Computed values

With r2SCAN, we obtain for an O atom (bonded to 3 Ga; 2.66 Å from the defect) at an O vacancy holding one H (charge -1; as H on metal; the missing O was bonded to 3 Ga; nearest metals Ga at 1.3 Å, Ga at 2.0 Å, Ga at 2.4 Å, Ga at 3.0 Å and Ga at 3.5 Å) in amorphous Ga-Zn oxide (Ga:Zn = 5:1) (remark: such values missed their lab check; a learned potential made the glass; metals trap two of the electrons, and in HSE06 such forms are almost never as stable as charge +1) a C_Q(¹⁷O) of 5.73 MHz and a η (EFG) of 0.28.